Calculated properties

Sn$_2$As$_2$Se$_5$ (#164), P$\bar{3}$m1 site ordering, fraction of unlike pairs = 0%
functional: PET-MAD-S 1.6 (machine-learned potential)
remark: doubtful: it includes the strain energy of another functional's geometry
total energy with respect to the P$\bar{3}$m1 configuration with 29% unlike-atom pairs: 35.28 meV atom⁻¹

Sn$_2$In$_2$Te$_5$ (#156), P3m1 site ordering, fraction of unlike pairs = 36%
functional: HSE06
remark: doubtful: it includes the strain energy of another functional's geometry
total energy with respect to the P$\bar{3}$m1 configuration with 29% unlike-atom pairs: 0.532 meV atom⁻¹